Simulation summary

compound & space group & case & method & result \\
\hline
orthorhombic gallium(III) sulfide & #44 & (100) surface, 5.4 Å thick layer & DFT-LDA & mean distance to the nearest neighbour 2.200 Å; distance between the film's outermost nuclei 5.820 Å; shortest distance between two atoms 2.173 Å \\
monoclinic Hf$_{3}$Zr$_{2}$TiN$_{6}$ & #12 & (100) surface, 4.7 Å thick layer & DFT (PBEsol) & mean distance to the nearest neighbour 2.145 Å; distance between the film's outermost nuclei 3.070 Å; shortest distance between two atoms 2.097 Å \\
monoclinic NaLaGa$_{8}$ & #12 & (010) surface, 8.9 Å thick layer & DFT (PBE) & mean distance to the nearest neighbour 2.759 Å; distance between the film's outermost nuclei 7.061 Å; shortest distance between two atoms 2.590 Å \\
monoclinic CdMnCl$_{4}$ & #12 & 2D sheet, 2-layer-thick film & rev-vdW-DF2 & mean distance to the nearest neighbour 2.559 Å; height between the outermost atoms 8.741 Å; mean spacing of the layers 5.857 Å \\
Ni3SnO4 & - & sheet & DFT (PBE) & mean distance to the nearest neighbour 1.924 Å; height between the outermost atoms 1.723 Å; lattice constant a 5.246 Å; mean distance from Sn to its 4 nearest neighbours 2.273 Å; mean distance from Ni to its 4 nearest neighbours 1.888 Å \\
orthorhombic VTaNbC$_{3}$ & #44 & (010) surface, 4.4 Å thick layer & DFT (PBE) & mean distance to the nearest neighbour 2.101 Å; distance between the film's outermost nuclei 2.396 Å; shortest distance between two atoms 2.068 Å \\
BeZn3S3Se & P3m1 & (11-20) surface, 3.7 Å film & DFT (PBEsol) & mean distance to the nearest neighbour 2.172 Å; distance between the film's outermost nuclei 2.533 Å; shortest distance between two atoms 2.010 Å \\
hexagonal LiPt & #187 & (11-20) surface, 8.3 Å thick layer & DFT (PBE) & mean distance to the nearest neighbour 2.607 Å; distance between the film's outermost nuclei 7.634 Å; shortest distance between two atoms 2.523 Å \\
ZrTi2N3 & I4/mmm & (110) surface, 8.8 Å film & DFT (PBE) & mean distance to the nearest neighbour 2.072 Å; distance between the film's outermost nuclei 6.816 Å; shortest distance between two atoms 1.990 Å \\
monoclinic TaMnSi$_{4}$ & #12 & (100) surface, 15.6 Å thick layer & DFT (PBE) & mean distance to the nearest neighbour 2.495 Å; distance between the film's outermost nuclei 14.18 Å; shortest distance between two atoms 2.391 Å \\
rhombohedral MgAl$_{7}$ & #166 & (11-20) surface, 5.8 Å thick layer & DFT (PBEsol) & mean distance to the nearest neighbour 2.790 Å; distance between the film's outermost nuclei 4.856 Å; shortest distance between two atoms 2.757 Å \\
CsCl-type MgPd & Pm-3m & (110) surface, 6.8 Å film & DFT (PBE) & mean distance to the nearest neighbour 2.709 Å; distance between the film's outermost nuclei 4.641 Å; shortest distance between two atoms 2.655 Å \\